DFT results

Within SCAN, Zr3Pd3Al2Ga (No. 38) (Amm2 ordered phase, 50% dissimilar pairs) (remark: doubtful: it includes the strain energy of another functional's geometry) is found to have a total energy minus that of the Amm2 configuration in which 33% of pairs are unlike of 0.376 meV atom⁻¹.
Within HSE06, Zr3Co3Zn2Hg (No. 38) (Pm ordered phase, 50% dissimilar pairs) (remark: doubtful: it includes the strain energy of another functional's geometry) is found to have a total energy minus that of the Amm2 configuration in which 33% of pairs are unlike of -53.72 meV atom⁻¹.